| compound | system | theory | remark | adsorption energy, with more negative values meaning stronger binding [eV] |
|---|---|---|---|---|
| MoI4 adsorbed on Mo(110) already carrying 7.1 CH3 adsorbates per square nanometre | surface cell area 1.12 nm² | RPBE//rev-vdW-DF2 | the same calculation in rev-vdW-DF2 missed its lab check on clean surfaces; the layer rearranges into a higher form than its reference, and a lower one may exist; an adsorbed state may be short-lived | 2.01 |